Calculated properties

## tetragonal ZrRhAl2 (P4/mmm)
PBEsol results
ΔH_f: -0.63 eV/atom

## rhombohedral KTlPb2Cl6 (R3)
LDA results
remark: doubtful: it relaxed to a cell whose proportions differ from the given one's by over 8%
ΔH_f: -1.53 eV/atom

## Lu2InGe (Amm2)
r2SCAN results
ΔH_f: -0.67 eV/atom

## orthorhombic BaCaCdSb2 (Cmc2_1)
LDA results
remark: doubtful: it includes the strain energy of another functional's geometry
ΔH_f: -0.91 eV/atom

## tetragonal NaKSeO4 (I-4)
PBEsol results
ΔH_f: -1.42 eV/atom

## orthorhombic BiSbO3 (Pna2_1)
r2SCAN+D3(BJ) results
remark: doubtful: it includes the strain energy of another functional's geometry
ΔH_f: -1.38 eV/atom

## tetragonal CuAuCdSiTe4 (I-4)
r2SCAN+D3(BJ) results
ΔH_f: -0.16 eV/atom

## tetragonal ordered Mg0.8Zn0.2O (I4/m)
WC results
remark: doubtful: it includes the strain energy of another functional's geometry
ΔH_f: -2.59 eV/atom

## RuAs4 (P-1)
HSE06 results
ΔH_f: -0.35 eV/atom

## tetragonal ordered Ta0.625Nb0.375 (P4/mmm)
vdW-DF-cx results
remark: doubtful: it includes the strain energy of another functional's geometry
ΔH_f: 0.00 eV/atom

## rhombohedral MgZnSn2O6 (R3)
PBEsol results
ΔH_f: -1.87 eV/atom

## cubic HfPdNiGa (F-43m)
vdW-DF2 results
ΔH_f: -0.49 eV/atom